DFT results

Formula  System  Method  Remark  Adsorption energy prior to reaction, negative for binding [eV]  Energy of the separated products relative to the separated reactants [eV]  Reaction energy to the adsorbed product state, referenced to the separated reactants, before desorption [eV]  Energy needed to release the adsorbed product into the gas phase [eV]
α-cristobalite SiO2(101) with 4.9 single silanols per nm²  reaction O-WF5* + H2 → O-WHF4* + HF (co-reactant's ligand exchange; following O-H* + WF6 → O-WF5* + HF; the grafted W is bonded to one O of the surface), 1.63 nm² cell  r²SCAN+rVV10  not checked against measurements  -0.08  1.53  0.96  0.57